Compound, System, Method, Remark, Result
α-cristobalite SiO2(101) with 4.9 single silanols per nm², "etch step (*O)3Si(CH3) + HF(g) → (*O)2SiF(CH3) + *OH (HF breaking the Si-O back bond), 1.63 nm² cell", HSE06-D3(BJ)//r²SCAN+rVV10 with a ωB97M-V cluster correction, not checked against measurements, adsorption energy ΔE_ads of the unreacted species (more negative = more strongly bound) -0.59 eV; ΔE (separated reactants → product) 0.58 eV
mono-H-terminated Si(100)-(2×1) (one H bonded to each dimer atom), "etch step Cl2(g) → Cl (on a further Si and a further Si) + Cl (on a further Si), with the surface's Si-Si parted (the first reaction of Cl2 near the Si-Si back bond of (*Si)SiCl3; once the site has reacted with 2 HCl), 1.18 nm^2 surface supercell", RPBE//r²SCAN+rVV10, not checked against measurements, "adsorption energy E_ads prior to reaction, with negative values for exothermic adsorption 0.19 eV; ΔE_rxn (separated reactants → product) 0.35 eV"
β-Si3N4(0001) with mixed NH2 (6.0 per nm²) and NH (6.0 per nm²) termination, "reaction N-H* + AlMe2(OiPr) → N-AlMe(OiPr)* + CH4 (first ligand exchange), periodic surface cell, 1.50 nm²", HSE06-D3(BJ)//r²SCAN+rVV10, not checked against measurements, "E_ads of the unreacted molecule (negative = bound) -1.89 eV; reaction energy from separated reactants to separated products -1.51 eV; energy of the separated products relative to the separated reactants, at the best site found -2.37 eV; E_rxn with the gaseous product still adsorbed, relative to the separated reactants -1.71 eV; desorption energy of the volatile product 0.19 eV"
Si0.5Ge0.5(100)-(2×1) with one H per dimer atom, "etch step (*Ge)2(*GeH)SiF + HF(g) → (*Ge)2SiF2 + *GeH2 (HF breaking the Si-Ge dimer bond), bonded neighbors of one Si in the initial state: F (1.61 Å), Ge (2.38 Å), Ge (2.39 Å), Ge (2.45 Å), lateral cell area 1.22 nm²", RPBE//r²SCAN+rVV10, not checked against measurements; one random arrangement of the alloy, "adsorption energy E_ads prior to reaction, with negative values for exothermic adsorption -0.06 eV; ΔE_rxn (separated reactants → product) -0.87 eV"
hydroxylated wz-ZnO(0001) with 5.6 bridging OH per nm², "reaction O-H* + MoO2Cl2 → O-MoO2Cl* + HCl (first ligand exchange), periodic surface cell, 1.08 nm²", rev-vdW-DF2//r²SCAN+rVV10, not checked against measurements; a more strongly bound state lies off this path; other bonds change too; the polar slab has an unscreened field, E_ads of the unreacted molecule (negative = bound) -2.70 eV
otherwise H-terminated GaN(0001), "reaction NH3(g) + Cl* → NH2* + HCl(g) (exchange with a surface group; the molecule's H atom bonds to the surface group's Cl atom, and the rest of the molecule stays on the surface) at a surface Ga atom, fractional H surface coverage 0.75, Ga-H at a neighbouring site, slab supercell with 1.05 nm² surface area per side", ωB97M-V//r²SCAN+rVV10, not checked against measurements, E_ads of the unreacted molecule (negative = bound) -2.17 eV; reaction energy from separated reactants to separated products 0.74 eV
clean (110) surface of copper, "etch step HCl(g) → Cl (on 2 Cu) + H (on 3 Cu) (HCl breaking its H-Cl bond), 1.08 nm^2 surface supercell", r²SCAN+rVV10, not checked against measurements, "adsorption energy E_ads prior to reaction, with negative values for exothermic adsorption -0.42 eV; ΔE_rxn (separated reactants → product) -1.91 eV"
amorphous Al2O3 film surface carrying 7.2 fluorine atoms per nm², "ligand transfer F* + SiCl4 → Cl* + SiFCl3, which hands Cl to a top Al atom (originally bonded to 2 O and 2 F), 1.11 nm^2 surface supercell", ωB97M-V//r²SCAN+rVV10, "not checked against measurements; one patch of a glass that a learned potential made; the surface is metastable, as it has a lower form", "adsorption energy E_ads prior to reaction, with negative values for exothermic adsorption -0.57 eV; reaction energy from the separated reactants to the separated products -0.32 eV; energy change from the separated reactants to the products as adsorbed, desorption not included -0.68 eV; energy to desorb the gaseous product 0.36 eV"